{"formula": "bare TiN(100) surface", "case": "surface Ti atom (bonded to 5 N, and to I of the adsorbate; 0.1 Å below the adsorbate-free surface's top heavy atom) beside intact adsorbed HI, areal coverage of 0.86 per square nanometer", "xc": "r2SCAN ΔSCF on r2SCAN+rVV10 geometries", "remark": "its lab check passed, but had no case like this; its calibration, in a metal, may not carry over; at best metastable, as a reacted form is lower", "core-level Ti 2p3/2 binding energy (from the Fermi level, calibrated to one measured line) [eV]": 454.79}
{"formula": "clean (101) face of TiO2 in the anatase structure", "case": "surface Ti atom (bonded to 5 O, and to C of the adsorbate; 0.4 Å below the adsorbate-free surface's top heavy atom; one of 2 alike) beside the adsorbed product of the step AlMe2* → AlMe* + Me* (earlier: AlMe3 monomer dissociates at its bond to Me), areal coverage of 0.86 per square nanometer", "xc": "r2SCAN ΔSCF on r2SCAN+rVV10 geometries", "remark": "its lab check passed, but had no case like this; its calibration, in a metal, may not carry over; the product may have lower forms; less sure for a transition metal in a compound", "core-level Ti 2p3/2 binding energy (from the vacuum level of the adsorbate-free surface, calibrated to one measured line) [eV]": 462.81}